According to DFT-r2SCAN, Cu3AsSe4 (space group #31) has a resistivity times mean free path along worst axis of 161 ×10⁻¹⁶ Ω m².
At the DFT-r2SCAN level, RuCo2Mo (space group #25) shows a resistivity times mean free path along worst axis of 13.4 ×10⁻¹⁶ Ω m².
According to DFT-r2SCAN, ScIr3 (space group I4/mmm) has a resistivity times mean free path along worst axis of 25.0 ×10⁻¹⁶ Ω m².
At the DFT-r2SCAN level, WHf2Si2 (space group #127) shows a resistivity times mean free path along worst axis of 33.7 ×10⁻¹⁶ Ω m².
According to r2SCAN+rVV10, AuPbAg2Br8 (space group #10) has a resistivity times mean free path along worst axis of 121 ×10⁻¹⁶ Ω m² and a spin polarisation of current of -60 %.
According to DFT-r2SCAN, RuMg4La (space group #51) has a resistivity times mean free path along worst axis of 27.7 ×10⁻¹⁶ Ω m².
According to DFT-r2SCAN, Cu2PtIr (space group #166) has a resistivity times mean free path along worst axis of 11.7 ×10⁻¹⁶ Ω m² and a spin polarisation of current of 15 %.
At the DFT-r2SCAN level, Au3AgAc2 (space group #25) shows a resistivity times mean free path along worst axis of 20.5 ×10⁻¹⁶ Ω m².
At the DFT-r2SCAN level, In3Ga8Sn3 (space group Immm) shows a resistivity times mean free path along worst axis of 14.8 ×10⁻¹⁶ Ω m².
According to r2SCAN+rVV10, Sb (space group #64) has a resistivity times mean free path along worst axis of 135 ×10⁻¹⁶ Ω m².
According to DFT-r2SCAN, ZnNi4Sc3 (space group #166) has a resistivity times mean free path along worst axis of 9.30 ×10⁻¹⁶ Ω m².
At the DFT-r2SCAN level, InPtPdLa (space group #164) shows a resistivity times mean free path along worst axis of 28.1 ×10⁻¹⁶ Ω m².
According to DFT-r2SCAN, PtNiSc2 (space group #123) has a resistivity times mean free path along worst axis of 8.21 ×10⁻¹⁶ Ω m².
According to DFT-r2SCAN, Ag3CuBa4 (space group #25) has a resistivity times mean free path along worst axis of 33.9 ×10⁻¹⁶ Ω m².
At the DFT-r2SCAN level, CrNi2Ir (space group Pmm2) shows a resistivity times mean free path along worst axis of 16.3 ×10⁻¹⁶ Ω m².
According to DFT-r2SCAN, NbW8 (space group I4/mmm) has a resistivity times mean free path along worst axis of 10.7 ×10⁻¹⁶ Ω m².
According to DFT-r2SCAN, ZnAuTi2 (space group #47) has a resistivity times mean free path along worst axis of 18.4 ×10⁻¹⁶ Ω m².
According to DFT-r2SCAN, In3Ca4 (space group #148) has a resistivity times mean free path along worst axis of 30.1 ×10⁻¹⁶ Ω m².
At the DFT-r2SCAN level, Al4GaCu (space group #12) shows a resistivity times mean free path along worst axis of 8.22 ×10⁻¹⁶ Ω m².
At the DFT-r2SCAN level, CuPt6Pd5 (space group #71) shows a resistivity times mean free path along worst axis of 8.06 ×10⁻¹⁶ Ω m².
At the DFT-r2SCAN level, YCaSi4 (space group #119) shows a resistivity times mean free path along worst axis of 29.1 ×10⁻¹⁶ Ω m².
According to DFT-r2SCAN, TaFeNiIr (space group Pmmm) has a resistivity times mean free path along worst axis of 17.1 ×10⁻¹⁶ Ω m² and a spin polarisation of current of -51 %.
At the DFT-r2SCAN level, Ga2PdLa2 (space group #12) shows a resistivity times mean free path along worst axis of 48.9 ×10⁻¹⁶ Ω m².
At the DFT-r2SCAN level, Pd4Au3In (space group I4/mmm) shows a resistivity times mean free path along worst axis of 22.9 ×10⁻¹⁶ Ω m².
At the r2SCAN+rVV10 level, BiGa (space group #63) shows a resistivity times mean free path along worst axis of 9.47 ×10⁻¹⁶ Ω m².
According to DFT-r2SCAN, Cu2PdNi (space group #123) has a resistivity times mean free path along worst axis of 11.3 ×10⁻¹⁶ Ω m².
According to r2SCAN+U+rVV10, Cu2PbNaCl6 (space group #1) has a resistivity times mean free path along worst axis of 336 ×10⁻¹⁶ Ω m² and a spin polarisation of current of -100 %.
At the DFT-r2SCAN level, LaCm2N3 (space group #12) shows a resistivity times mean free path along worst axis of 129 ×10⁻¹⁶ Ω m² and a spin polarisation of current of 97 %.
According to DFT-r2SCAN, IrRh2Ba3O9 (space group #166) has a resistivity times mean free path along worst axis of 66.3 ×10⁻¹⁶ Ω m² and a spin polarisation of current of -96 %.
According to DFT-r2SCAN, Zr2CoIr (space group Amm2) has a resistivity times mean free path along worst axis of 26.9 ×10⁻¹⁶ Ω m².
At the DFT-r2SCAN level, Cu3PtPd4 (space group #71) shows a resistivity times mean free path along worst axis of 17.3 ×10⁻¹⁶ Ω m².
According to DFT-r2SCAN, Sn4In3MgSr2 (space group #115) has a resistivity times mean free path along worst axis of 113 ×10⁻¹⁶ Ω m².